Simulation summary

gas-phase reaction BH2(OiPr) → BH + iPrOH; PBE0-D3(BJ); size of the imaginary frequency along the reaction coordinate at the transition state 1244 cm-1; breaking B-H bond length in the transition state 1.568 Å; breaking B-O bond length in the transition state 1.495 Å; O-H distance of the forming bond at the TS 1.059 Å
gas-phase reaction Ta(NtBu)(NEtMe)3 + HF → Ta(NtBu)F(NEtMe)2 + HNEtMe; PBE0-D3(BJ); size of the imaginary frequency along the reaction coordinate at the transition state 180 cm-1; breaking F-H bond length in the transition state 1.067 Å; breaking Ta-N bond length in the transition state 2.130 Å; N-H distance of the forming bond at the TS 1.378 Å; Ta-F distance of the forming bond at the TS 2.740 Å
gas-phase reaction Hf(NEtMe)(OMe)3 → Hf(NHMe)(OMe)3 + C2H4; PBE0-D3(BJ); size of the imaginary frequency along the reaction coordinate at the transition state 914 cm-1; breaking C-H bond length in the transition state 1.728 Å; breaking N-C bond length in the transition state 1.547 Å; N-H distance of the forming bond at the TS 1.142 Å
gas-phase reaction ZnH(OH) → Zn + H2O; PBE0-D3(BJ); size of the imaginary frequency along the reaction coordinate at the transition state 1138 cm-1; breaking Zn-H bond length in the transition state 1.602 Å; breaking Zn-O bond length in the transition state 1.930 Å; O-H distance of the forming bond at the TS 1.685 Å
gas-phase reaction HfCl3(StBu) → HfCl3(SH) + Me2C=CH2; PBE0-D3(BJ); size of the imaginary frequency along the reaction coordinate at the transition state 536 cm-1; breaking C-H bond length in the transition state 1.161 Å; breaking S-C bond length in the transition state 3.078 Å; S-H distance of the forming bond at the TS 2.152 Å
gas-phase reaction SbH2(vinyl) → SbH3 + C2H2; PBE0-D3(BJ); size of the imaginary frequency along the reaction coordinate at the transition state 846 cm-1; breaking C-H bond length in the transition state 1.312 Å; breaking Sb-C bond length in the transition state 2.960 Å; Sb-H distance of the forming bond at the TS 1.982 Å
the gas-phase reaction ZnMe(OEt) → ZnMe(OH) + C2H4; PBE0-D3(BJ); size of the imaginary frequency along the reaction coordinate at the transition state 1515 cm-1; breaking C-H bond length in the transition state 1.568 Å; breaking O-C bond length in the transition state 1.672 Å; O-H distance of the forming bond at the TS 1.133 Å
gas-phase reaction RhO2 → Rh + O2; PBE0-D3(BJ); size of the transition state's single imaginary frequency 642 cm-1; shortest Rh-O distance in the transition state (breaking bond) 1.749 Å; longest Rh-O distance in the transition state (breaking bond) 1.955 Å; transition-state O–O distance for the bond being formed 1.841 Å
gas-phase reaction Ir(MeCp)(chd) + H2 → IrH(chd) + MeCpH, chd: 1,3-cyclohexadiene; PBE0-D3(BJ); size of the imaginary frequency along the reaction coordinate at the transition state 575 cm-1; breaking H-H bond length in the transition state 1.835 Å; breaking Ir-C bond length in the transition state 2.420 Å; C-H distance of the forming bond at the TS 1.711 Å; Ir-H distance of the forming bond at the TS 1.607 Å
gas-phase reaction Cu(NEtMe) → Cu(NHMe) + C2H4; PBE0-D3(BJ); size of the imaginary frequency along the reaction coordinate at the transition state 1898 cm-1; breaking C-H bond length in the transition state 1.539 Å; breaking N-C bond length in the transition state 1.529 Å; N-H distance of the forming bond at the TS 1.227 Å
gas-phase reaction AlCl2(NHiPr) → AlCl2(NH2) + propene; PBE0-D3(BJ); size of the imaginary frequency along the reaction coordinate at the transition state 1124 cm-1; breaking C-H bond length in the transition state 1.733 Å; breaking N-C bond length in the transition state 1.586 Å; N-H distance of the forming bond at the TS 1.143 Å
the gas-phase reaction Rh(acac)(cod) + H2 → RhH(cod) + Hacac, acac: acetylacetonato, cod: 1,5-cyclooctadiene; PBE0-D3(BJ); size of the imaginary frequency along the reaction coordinate at the transition state 475 cm-1; breaking H-H bond length in the transition state 0.916 Å; breaking Rh-O bond length in the transition state 2.985 Å; O-H distance of the forming bond at the TS 1.419 Å; Rh-H distance of the forming bond at the TS 1.719 Å
the gas-phase reaction Sc(Me-amd)3 → Sc(Me-amd)2(CH3) + CH3NCNCH3, Me-amd: N,N'-dimethylacetamidinate; PBE0-D3(BJ) (remark: a bond opens before this saddle, over an unknown barrier); size of the transition state's single imaginary frequency 294 cm-1; breaking C–C bond length in the transition state 2.362 Å; Sc-N bond length in the transition state (breaking bond) 2.188 Å; length of the forming Sc-C bond in the transition state 2.308 Å
the gas-phase reaction PH2(NEtMe) → PH + HNEtMe; PBE0-D3(BJ); size of the imaginary frequency along the reaction coordinate at the transition state 1523 cm-1; breaking P-H bond length in the transition state 1.571 Å; breaking P-N bond length in the transition state 1.898 Å; N-H distance of the forming bond at the TS 1.318 Å
gas-phase reaction CoCp(CO)2 + NH3 → Co(NH2)(CO)2 + CpH; ωB97M-V; size of the imaginary frequency along the reaction coordinate at the transition state 432 cm-1; breaking N-H bond length in the transition state 1.683 Å; breaking Co-C bond length in the transition state 3.327 Å; C-H distance of the forming bond at the TS 1.189 Å; Co-N distance of the forming bond at the TS 1.893 Å
the gas-phase reaction Ru(Me-amd)2 + H2O → Ru(OH)(Me-amd) + HMe-amd, Me-amd: N,N'-dimethylacetamidinato; PBE0-D3(BJ); size of the imaginary frequency along the reaction coordinate at the transition state 101 cm-1; breaking O-H bond length in the transition state 1.006 Å; breaking Ru-N bond length in the transition state 2.471 Å; N-H distance of the forming bond at the TS 1.656 Å; Ru-O distance of the forming bond at the TS 2.343 Å